Ti2HfMo2 (R-3m) / MACE-MPA-0 (machine-learned potential) / minimum optical phonon frequency ω_min at the Γ point (imaginary modes negative): 132.2 cm⁻¹
MgTiIrIn (F-43m) / r2SCANh / calculated E_gap: 1.45 eV
Mg2Nb2O7 (C2/m) / DFT-PBEsol / formation energy per atom: -2.79 eV atom⁻¹
Ag2RbPS4 (I-42m) / hybrid DFT (HSE06) / calculated E_gap: 2.32 eV